Simulation summary

Al3In3P2N3Sb (space group Pmm2) was studied in GGA-PBEsol, where its density of states within about 0.4 eV of the Fermi energy equals 0.257 states/eV per atom.
Within r²SCAN, VMo4Sn (space group Cmmm) is found to have a cell volume per atom of 16.0 Å^3/atom.
La2CuO4 (space group Cmce) (+1.5% shear strain between [001] and [100]) was studied in AM05, where its density of states within about 0.4 eV of the Fermi energy equals 0.167 states/eV per atom.
Within SevenNet-0 (machine-learned potential), Sc5CoGa4 (space group P4/mmm) (-1% biaxial strain in the (001) plane) is found to have a cell volume per atom of 18.4 Å^3/atom.
PbBi2S4 (space group Cmcm) was studied in PET-MAD-S 1.6 (machine-learned potential), where its lowest optical-branch frequency at the BZ center (negative for an imaginary mode) equals -57.20 1/cm.
Within WC, Mg3Ag2P2S (space group P4/mmm) is found to have a density of states within about 0.2 eV of the Fermi energy of 0.365 states/eV per atom.
Mg2Au2Ga (space group Immm) was studied in WC (remark: doubtful: it includes the strain energy of another functional's geometry), where its ΔHf equals -0.46 eV atom⁻¹.
PtSe2O6F2 (space group P-3) was studied in HSE06, where its calculated VBM–CBM gap equals 0.00 eV.